When (In, Nb) co-doped SrTiO3 perovskite (1 In and 1 Nb on Ti sites per 4 f.u.) (lowest arrangement found, stress-free, space group P1, pseudocubic axes a ≤ b ≤ c) is calculated with PBEsol (remark: the same calculation in r2SCAN+rVV10 missed its lab check; functionals disagree on how polar it is; the cell is polar, so this may be a frozen ferroelectric's response; omits the quantum motion that keeps real SrTiO3 non-polar), the soft-mode frequency along a is 120 cm-1, the soft-mode frequency along b is 34 cm-1, the soft-mode frequency along c is 62 cm-1, the soft-mode share of the ionic permittivity along a is 0.14, the soft-mode share of the ionic permittivity along b is 0.18 and the soft-mode share of the ionic permittivity along c is 0.21.
When Si-N bond breaking by acid hydrolysis (H3O⁺ in water, Si3N4 cluster model Si(NHSiH3)(NH2)2-NHSiH3) (3 further explicit waters, etchant at 1 mol/L, associative path) is calculated with r2SCAN-D4/SMD//B3LYP-D4 (remark: this method missed its lab check), the Gibbs energy of the reactant complex relative to the separated reactants (25 °C) is -15.7 kJ/mol, the Gibbs energy of the first transition state relative to the separated reactants (Si-O forms, 25 °C) is 2.8 kJ/mol, the Gibbs energy of the first intermediate relative to the separated reactants (adduct, 25 °C) is -12.8 kJ/mol, the Gibbs energy of the second transition state relative to the separated reactants (3 H transfers, 25 °C) is -6.8 kJ/mol, the Gibbs energy of the second intermediate relative to the separated reactants (adduct, 25 °C) is -62.5 kJ/mol and the Gibbs energy of the third intermediate relative to the separated reactants (adduct, 25 °C) is -5.8 kJ/mol.
We ran rev-vdW-DF2 on a 2-QL In2S3 film (α-In2Se3 prototype) with AcBbA–BcCaB stacking and a tetrahedral–tetrahedral interface (sites lettered from the bottom, anions in capitals, doped by two symmetric gates, carriers at 300 K, atoms held fixed, steps are vacuum above minus below, each extrapolated to the plane midway between the outermost atoms) (remark: the same calculation in r2SCAN+rVV10 missed its lab check) and found that its electrostatic potential step with 3×10¹³ holes per cm² is 1.7 mV, its electrostatic potential step with 1×10¹³ holes per cm² is 3.1 mV, its electrostatic potential step with 0.3×10¹³ holes per cm² is 5.8 mV, its electrostatic potential step with no carriers is 10.4 mV, its electrostatic potential step with 0.3×10¹³ electrons per cm² is 8.9 mV and its electrostatic potential step with 1×10¹³ electrons per cm² is 5.3 mV.
When the S impurity in the coherent twin boundary (Σ3 [1-10](111) symmetric tilt) of FCC Cu (substituting for Cu, 6.02 solute atoms per nm²) is calculated with PBEsol + Landauer transport (remark: the same calculation in r2SCAN missed its lab check on pure metals' clean boundaries; the solute hardly binds there; the solute's site lies off the boundary plane; may not be converged), the specific resistance added to the clean boundary's is 0.475 fΩ m², the specific resistance is 0.501 fΩ m², the mean electron reflection probability is 35.9 % and the Landauer conductance per area is 0.7156 ×10¹⁵ S/m².
When an ordered monolayer of the thiol C12H10S (R-SH → RS* + H*, R = biphenyl-4-yl, H* on a surface anion) on bare monoclinic ZrO2(-111) (4.51 molecules per nm², 2 per cell) is calculated with r2SCAN+rVV10 on rev-vdW-DF2 geometries (remark: not checked against measurements; protons moved, so the layer isn't quite the equation's product), the reaction energy per molecule (from the uncoated surface and the gas, negative if favourable) is -1.77 eV.
We ran collision theory for hard spheres 5 Å across on the gas-phase reaction Si(CH3)3(OCH3) + Si(O)(OSiH3)2 → Si(CH3)3(OSi(OCH3)(OSiH3)2) (second reactant: a molecular model of a silanone, which is an Si=O; surface modeled: silica) (remark: not checked against measurements; no saddle was found, and the real rate may be far lower) and found that its log10 of an upper bound on the rate constant in cm³ molecule⁻¹ s⁻¹ (100 °C, high-pressure limit) is -9.5, its log10 of an upper bound on the rate constant in cm³ molecule⁻¹ s⁻¹ (200 °C, high-pressure limit) is -9.5, its log10 of an upper bound on the rate constant in cm³ molecule⁻¹ s⁻¹ (300 °C, high-pressure limit) is -9.4 and its log10 of an upper bound on the rate constant in cm³ molecule⁻¹ s⁻¹ (400 °C, high-pressure limit) is -9.4.
When AlCl3 adsorbed on bare In0.5Ga0.5As(110) (coverage 0.69 per nm², intact) is calculated with RPA@PBEsol//r2SCAN+rVV10 (remark: not checked against measurements; the alloy is an ordered stand-in; counts from the monomer, though the vapour can be largely dimers), the adsorption energy (negative if bound) is -1.94 eV.
We ran B2GP-PLYP-D3(BJ)//ωB97X-D3(BJ) on the ionizing electron–Rh(CO)2(NO) collision in the gas phase that yields the Rh(CO)(NO) cation, a neutral CO fragment and 2 free electrons (remark: not checked against measurements; the double hybrid and the other functionals disagree; spin-contaminated) and found that its thermochemical threshold energy at 0 K is 10.46 eV.
When the third intermediate in the aqueous cleavage of the Si-N bond of Si(CH3)(NH2)2-NHSiH3 (a cluster model of SiCN) by acid hydrolysis with H3O⁺ (3 further explicit waters, etchant at 1 mol/L, associative path; at this point: adduct) is calculated with ωB97M-V/SMD//B3LYP-D4, the Si-N Wiberg bond order (bond to the leaving group) is 0.39, the intrinsic atomic orbital charge on the central Si is 1.68 e, the intrinsic atomic orbital charge on the leaving N is -0.93 e and the Si-O Wiberg bond order (new bond) is 0.75.
When the gas-phase dissociative electron attachment e⁻ + AsPhCl2 → AsPhCl + Cl⁻ is calculated with PBE0-D3(BJ)//ωB97X-D3(BJ) (remark: not checked against measurements), the thermochemical threshold energy at 0 K is -0.35 eV.
We ran harmonic transition-state theory on RPBE//rev-vdW-DF2 on the reaction CCCC* → 2 C2* on Al-terminated θ-CuAl2(001) (remark: the surface itself rearranges) and found that its log10 of the forward rate constant in s⁻¹ (200 °C) is -0.7, its log10 of the forward rate constant in s⁻¹ (300 °C) is 1.8, its log10 of the forward rate constant in s⁻¹ (400 °C) is 3.5 and its log10 of the backward rate constant in s⁻¹ (300 °C, per site at unit coverages) is 3.7.
We ran r2SCAN on r2SCAN+rVV10 geometries on reacted HCOOH (split into CHO2 (on Hf) and H (on O)) on hydroxylated monoclinic HfO2(-111) surface (2.3 terminal OH/nm², 2.3 bridging OH/nm²) (coverage 0.76 per nm²) (remark: other products may be lower) and found that its shift of the vacuum level by the adsorbate (relative to the adsorbate-free surface) is -0.41 eV.